HSE06 run on TiZrTaSe6 (P3m1, trigonal), (0001)-plane biaxial strain: +1.5%, cell clamped out of plane finished: theoretical energy band gap = 0.00 eV
r2SCANh run on half-Heusler YPdSb finished: theoretical energy band gap = 0.63 eV